First-principles data

formula & case & functional & remark & result \\
\hline
elementary step SiH$_{3}$CH$_{3}$* → SiH$_{2}$CH$_{3}$* + H* on RuSi(110) (CsCl structure, Ru/Si termination) precovered with 14.4 Si nm⁻² & supercell area of 0.97 nm² & rev-vdW-DF2 & this method missed its lab check on clean surfaces' barriers & E$_{TS}$ − E$_{IS}$, with the adsorbed reactant as initial state 0.78 eV; apparent activation barrier, referenced to the gas-phase reactant 0.48 eV \\
In(CH3)3 adsorbate on the bare Cu(110) surface & coverage 0.93 per nm², reacted: split into InCH3 (on Cu) and 2 × CH3 (on Cu), 2 In-C bonds opened & vdW-DF2 & the same calculation in r2SCAN+rVV10 missed its lab check & reactive adsorption energy relative to the gas-phase molecule (negative = exothermic) -1.21 eV \\
gaseous P(NMe2) & name: (dimethylamido)phosphorus & binary-encounter-Bethe (BEB) theory on G0W0 levels//ωB97X-D3(BJ) & this method missed its lab check & maximum total electron-impact ionization cross section 12.6 Å² \\
non-crystalline In-Zn oxide of metal composition In:Zn = 1:2 & Zn atom (with a share of the trapped electrons; neighbours O at 1.97, 2.01 and 2.43 Å; nearest metal Zn at 2.43 Å; 1.48 Å from the defect) at an O vacancy (charge 0; the missing O was bonded to 1 In and 3 Zn; nearest metals Zn at 1.5 Å, Zn at 1.7 Å, Zn at 1.8 Å, In at 2.8 Å and In at 2.9 Å) & HSE06 on r2SCAN geometries & such values missed their lab check; a learned potential made the glass & nuclear quadrupole coupling constant C_Q of ⁶⁷Zn 31.5 MHz; quadrupolar asymmetry parameter η$_{Q}$ 0.73 \\
non-crystalline Ga-Zn oxide of metal composition Ga:Zn = 1:2 & O atom (neighbours Ga at 1.78 Å (which has 4 O), Ga at 1.80 Å (4 O), Zn at 2.44 Å (5 O)), defect-free cell from quench 7, reconstructed into a lower-energy geometry, 1 eV spectral smearing, energy scale anchored to the experimental peak of ZnO & LAK with a full core hole on r2SCAN geometries & such values missed their lab check; a learned potential made the glass & O K-edge absorption onset at a cross section of 0.25 Mb 531.55 eV; E$_{centroid}$ (O K-edge XAS, 528–548 eV) 538.49 eV; energy position of peak 1 of 3 in the O K-edge X-ray absorption near-edge structure 533.5 eV; hν at the 2nd of 3 O K-edge absorption maxima 536.5 eV; energy of the 3rd of 3 peaks in the O K-edge XAS spectrum 540.8 eV \\
amorphous phase of In-Ga-Zn-O with 2:3:1 cation stoichiometry & In atom (bonded to 6 O; 3.69 Å from the defect) at interstitial H (charge -1; as a hydroxyl; nearest metals In at 2.6 Å, Ga at 2.8 Å, In at 2.9 Å, Ga at 3.0 Å and In at 3.1 Å) & DFT (r2SCAN) & not checked against measurements; a learned potential made the glass; metals trap two of the electrons, and in HSE06 such forms are almost never as stable as charge +1; includes a lasting rearrangement of the glass; without the cell's charged background, about 0.2 eV higher per unit of positive charge; with the core hole its sign may differ & initial-state chemical shift of the In 1s binding energy from its mean in the defect-free film -0.27 eV; initial-state ΔBE(In 1s) vs. the same atom without the defect 0.20 eV \\
Ti substituting for Al at the coincidence interface of NiAl(110) with Si-terminated 3C-SiC(111) & one solute atom per 1.16 nm², matched at 10:14 surface cells, rotated by 10.9°, SiC strained by 1.4% and -0.6% & RPBE & not checked against measurements; an idealized interface, with no sites tried inside the SiC & energy of the solute at its most stable segregation site minus that on a substitutional site in bulk NiAl -0.40 eV \\
scission of surface-bound Al(CH$_{3}$)ClF into surface-bound AlClF and CH$_{3}$ on the Al/Ru termination of RuAl(110) & - & harmonic transition-state theory on optB88-vdW//rev-vdW-DF2 & the same calculation in rev-vdW-DF2 missed its lab check on barriers & decadic logarithm of the forward rate coefficient in s⁻¹ at 200 °C 9.7; decadic logarithm of the forward rate coefficient in s⁻¹ at 300 °C 10.2; decadic logarithm of the forward rate coefficient in s⁻¹ at 400 °C 10.5; log10 of the reverse rate coefficient in s⁻¹ per surface site at 300 °C, for unit coverages of the reacting species 10.6; log10 of the reactive sticking coefficient at 300 °C 0.0 \\